lithium vanadium selenide Li₂VSe₂ (space group P4̄m2, no. 115), collinear AFM, moments changing sign from one (110) plane to the next by PBEsol => density of states within about 0.4 eV of the Fermi energy 0.684 states/eV per atom, maximum local spin moment 1.997 μ_B, energy relative to the ferromagnetically initialized configuration 212.2 meV per V atom
CoZrN₂Cl (space group F222, no. 22), +3.6% (001) biaxial strain by PBEsol => density of states within about 0.4 eV of the Fermi energy 0.574 states/eV per atom, maximum local spin moment 1.759 μ_B, average in-plane normal stress (+ tensile, − compressive) 4.150 GPa
VSn3S7Se (space group P3m1), -2% biaxial strain in the (0001) plane by rev-vdW-DF2 => density of states within about 0.4 eV of the Fermi energy 0.273 states/eV per atom, spin polarization P close to the Fermi level 68.10 %, maximum local spin moment 1.162 μ_B, elastic strain energy 7.465 meV atom⁻¹, average in-plane normal stress (+ tensile, − compressive) -2.889 GPa
Zr₂CN (space group Pnnm, no. 58) by LDA => density of states within about 0.4 eV of the Fermi energy 0.344 states/eV per atom